DFT results

crystal  case  theory  remark  log10(k_des/s⁻¹) of the gaseous product at 250 °C  log10 of the reaction probability per impingement at T = 250 °C
amorphous SiO2 with 4.1 OH per nm²  reaction O-H* + Ru(EtCp)2 → O-Ru(EtCp)* + EtCpH (Ru(EtCp)2 = bis(ethylcyclopentadienyl)ruthenium) at a full inhibitor layer of tris(dimethylamino)(methyl)silane (bound by SiMe(NMe2)3 + H* → SiC5H15N2* + C2H7N; 1.4 per nm²), less one molecule per cell,, 1.45 nm² cell, gas at 10 Pa  transition-state theory on r2SCAN+rVV10  not checked against measurements; one patch of a glass that a learned potential made; the slab has a lower form; with estimated vibrations  0.1  -15.3